DFT results

- 4H-silicon carbide, B interstitial, net spin 0 μB at charge +3 and 1 μB at charge +2, in a metastable form at charge +3: DFT-r2SCAN (remark: such barriers missed their lab check, and real ones can be far lower) Marcus capture barrier (electron capture at charge +3) 1.55 eV, classical capture barrier from the configuration-coordinate curves (hole capture at charge +2) 0.01 eV, Marcus capture barrier (hole capture at charge +2) 0.01 eV
- β-silicon nitride (space group P6<sub>3</sub>/m), Ag interstitial, net spin 0 μB at charge +1 and 1 μB at charge 0: DFT-HSE06 (remark: such barriers missed their lab check, and real ones can be far lower) Marcus capture barrier (electron capture at charge +1) 0.06 eV
- alpha-quartz silica, substitutional Au on the Si site, net spin 0 μB at charge -1 and 1 μB at charge -2: DD-r2SCAN (remark: a lower electronic state was found; one vibration describes it poorly; other motions may carry the capture; such barriers missed their lab check, and real ones can be far lower) Marcus capture barrier (electron capture at charge -1) 0.03 eV
- monoclinic hafnia (space group P2<sub>1</sub>/c), substitutional Se on the O site, on the O site with 3 Hf neighbours at a mean 2.08 Å, net spin 0 μB at charge +4 and 1 μB at charge +3, in a metastable form at charge +4: DD-r2SCAN (remark: it has rearranged away from the named sites; one charge is never the lowest (negative U); such barriers missed their lab check, and real ones can be far lower) Marcus capture barrier (electron capture at charge +4) 0.76 eV
- diamond cubic Si (space group Fd-3m), interstitial N, net spin 1 μB at charge 0 and 0 μB at charge -1, in a metastable form at charge 0: DD-r2SCAN (remark: such barriers missed their lab check, and real ones can be far lower) Marcus capture barrier (electron capture at charge 0) 0.86 eV
- wurtzite AlN (space group P63mc), Si on N's site, net spin 2 μB at charge +1 and 1 μB at charge 0: HISS (remark: the carrier changes its orbital on the way; such barriers missed their lab check, and real ones can be far lower) Marcus capture barrier (hole capture at charge 0) 1.06 eV